DFT results

With PBEsol, we obtain for the band of the in-plane vibration of H bonded to three Mo (the lower in wavenumber of 2 such; one mode per cell) at the reacting site before the step F* + H* → HF (earlier: HF dissociates at a bond to H) on bare Mo(110) (1.1 nm² cell) (remark: not checked against measurements) an infrared intensity I<sub>⊥</sub> (per cell, field perpendicular to the surface plane) of 0.2 km/mol.
Calculations on a neutral Hf atom interacting with a neutral Ir atom in vacuum (energies in the center-of-mass system, collision at zero impact parameter, lowest state found) with scalar-relativistic ωB97M-V (remark: not checked against measurements) yield a minimum interatomic separation R<sub>min</sub> in a collision at 300 eV of 0.981 angstrom, a minimum interatomic separation R<sub>min</sub> in a collision at 1000 eV of 0.759 angstrom and a minimum interatomic separation R<sub>min</sub> in a collision at 3000 eV of 0.578 angstrom.
With HSE06 on r2SCAN geometries, we obtain for an O atom (bonded to 3 In; 3.23 Å from the defect) at an O vacancy (charge +2; the missing O was bonded to 3 In; nearest metals In at 2.0 Å, In at 2.3 Å, In at 2.7 Å, In at 3.2 Å and In at 3.3 Å) in In-Zn-O in the amorphous phase (In:Zn at. ratio 5:1) (remark: such values missed their lab check; a learned potential made the glass) a ¹⁷O quadrupolar coupling constant C_Q of 6.00 MHz.
With r2SCAN-D4//ωB97X-D3(BJ), we obtain for the gas-phase ion-pair formation e⁻ + BMe2(OiPr) → BMe(OiPr)⁺ + CH3⁻ + e⁻ (remark: not checked against measurements) a thermochemical reaction threshold ΔE(0 K) of 9.70 eV.